{"compound": "α-quartz SiO2(0001) with 9.7 geminal silanols per nm², Cl-substituted at 6.3 OH sites per nm²", "system": "one impact of a neutral 25 eV Ar atom, normal incidence, aimed 0.1 Å from the highest Si atom, on a line passing 1.97 Å from Cl 2.7 Å above the top and 1.32 Å from H 1.7 Å above the top, slab at 0 K, depth measured below the host's highest atom, negative above it", "method": "r2SCAN molecular dynamics", "remark": "the total energy wasn't well conserved; one trajectory, not a mean", "kinetic energy of the projectile (at 1.2 fs) [eV]": 25.01, "kinetic energy of the projectile (at 7.1 fs) [eV]": 24.92, "kinetic energy of the projectile (at 13 fs) [eV]": 24.47, "kinetic energy of the projectile (at 19 fs) [eV]": 23.18, "kinetic energy of the projectile (at 25.1 fs) [eV]": 21.69, "kinetic energy of the projectile (at 31.4 fs) [eV]": 21.54}